F-43m AlP with [Si_Al] = 1.5×10²¹ cm⁻³ (6.25% of Al sites), periodically doped with neutral impurities, r2SCAN cell parameters from before doping, excluding SOC; TASK on r2SCAN geometries (remark: not checked against measurements); number of conduction electrons per impurity atom: 1
GaN (P63mc) at a doping level of 1.2×10²¹ cm⁻³ (2.78% substitution of Ga by Ti), neutral dopant superlattice, lattice fixed at the undoped r2SCAN value, Cs site, without SOC; r2SCAN (remark: not checked against measurements; another form is close in energy, and other methods may prefer it; one dopant per cell can't show mixed charge states; dopant states pin the Fermi level, so the carrier count is an estimate); number of conduction electrons per impurity atom: 0.16
2H-CdS (P6₃mc) doped with Ga at 6.25% of the Cd sites (1.2×10²¹ Ga per cm³), periodically repeated neutral impurity, at the pure host's r2SCAN+rVV10 lattice constants, SOC not included; TASK on r2SCAN geometries (remark: not checked against measurements); number of conduction electrons per impurity atom: 1
Ge-substituted InSb (F-43m, 3.12% Ge occupancy on the In site, 4.5×10²⁰ cm⁻³), periodically repeated neutral impurity, at the pure host's r2SCAN+rVV10 lattice constants, SOC not included; r2SCAN (remark: not checked against measurements); number of conduction electrons per impurity atom: 1
β-Ga2O3 (C2/m) with Ta on 4.17% of the Ga sites (1.6×10²¹ cm⁻³), periodic array of neutral dopants, site beside 6 O, at the undoped r2SCAN lattice, site symmetry m, no spin-orbit coupling; LAK on r2SCAN geometries (remark: not checked against measurements; one dopant per cell can't show mixed charge states); number of conduction electrons per impurity atom: 1
MgZnO2 (space group 26, Pmc2₁) with an Si concentration of 6.6×10²⁰ cm⁻³ on Mg sites (3.12% of them), ordered alloy, periodically repeated neutral dopants, lattice constants fixed at the undoped r2SCAN values, no SOC; LAK on r2SCAN geometries (remark: not checked against measurements); number of conduction electrons per impurity atom: 2
R3m phase of InGaZnO4 with germanium impurities occupying 4% of the zinc lattice sites (4.9×10²⁰ per cm³), crystal with separate Ga and Zn layers, neutral dopants in a periodic supercell, undoped r2SCAN lattice parameters, without SOC; TASK on r2SCAN geometries (remark: not checked against measurements); number of conduction electrons per impurity atom: 2
3C-SiC (space group F-43m) doped with 1.5×10²¹ cm⁻³ Se occupying 3.12% of the Si sites, periodic dopant array, charge state q = 0, cell fixed to the undoped r2SCAN lattice, local symmetry -43m, no SOC; r2SCAN (remark: not checked against measurements; another form is close in energy, and other methods may prefer it); number of conduction electrons per impurity atom: 2
Sn-substituted AlP (F-43m, 1.56% Sn occupancy on the Al site, 3.8×10²⁰ cm⁻³), periodically doped with neutral impurities, r2SCAN cell parameters from before doping, excluding SOC; LAK on r2SCAN geometries (remark: not checked against measurements); number of conduction electrons per impurity atom: 1
3C-SiC (space group F-43m) doped with 1.5×10²¹ cm⁻³ Se occupying 3.12% of the C sites, periodically doped with neutral impurities, r2SCAN cell parameters from before doping, excluding SOC; r2SCAN (remark: not checked against measurements); number of conduction electrons per impurity atom: 2
Te-substituted GaP (F-43m, 3.12% Te occupancy on the P site, 7.7×10²⁰ cm⁻³), periodically doped with neutral impurities, r2SCAN cell parameters from before doping, excluding SOC; TASK on r2SCAN geometries (remark: not checked against measurements); number of conduction electrons per impurity atom: 1
MgZnO2 (Pmc21) with Hf on 6.25% of the Mg sites (1.3×10²¹ cm⁻³), ordered alloy, periodic array of neutral dopants, at the undoped r2SCAN lattice, no spin-orbit coupling; r2SCAN (remark: not checked against measurements); number of conduction electrons per impurity atom: 2